Simulation summary

Formula, Case, Theory, Remark, "Removal energy at the easiest site found, with any ligands taken from the surface [eV]"
"HCl-dosed-and-adsorbed Si(100)(2×1)-H (one H atop each dimer atom, 5.1 HCl taken up per nm²)", "removal of one surface atom as SiCl3(g), 1.18 nm² cell", HSE06//r2SCAN+rVV10, "not checked against measurements; a rebuilt layer, which a real surface needn't reach; an upper bound", 2.73
"bare Si0.5Ge0.5(100), with buckled dimers (p(2×2))", "removal of one surface atom as Ge(g), 1.23 nm² cell", rev-vdW-DF2//r2SCAN+rVV10, not checked against measurements; an upper bound; one random arrangement of the alloy, 4.74
"hydroxylated α-Al2O3(0001) with 15.3 bridge-bonded OH per nm², in which 10.2 OH per nm² have been substituted by Cl", "removal of one surface atom as AlCl3(g), 1.37 nm² cell", RPBE//r2SCAN+rVV10, "not checked against measurements; a rebuilt layer, which a real surface needn't reach; an upper bound", 0.36
OH-terminated α-quartz SiO2(0001) (9.7 geminal OH per nm²) after uptake of 5.6 HCl per nm², "removal of one surface atom as H2O(g), 1.44 nm² cell", HSE06//r2SCAN+rVV10, not checked against measurements; an upper bound, 0.76
"initially bare Al(100), after adsorbing 18.9 F per nm²", "removal of one surface atom as AlF3(g), 1.27 nm² cell", RPBE//r2SCAN+rVV10, "not checked against measurements; a rebuilt layer, which a real surface needn't reach; an upper bound", 1.32
"initially bare Cu(110), after adsorbing 8.4 Br per nm²", "removal of one surface atom as CuBr(g), 0.72 nm² cell", rev-vdW-DF2//r2SCAN+rVV10, not checked against measurements; an upper bound, 2.94
reorganized amorphous HfO2 surface with F after removal of 3.3 O/nm² and addition of 2 F in place of each, "removal of one surface atom as HfF4(g), 1.20 nm² cell", r2SCAN+rVV10, "not checked against measurements; a rebuilt layer, which a real surface needn't reach; an upper bound; one patch of a glass that a learned potential made; the slab may be too thin", 3.53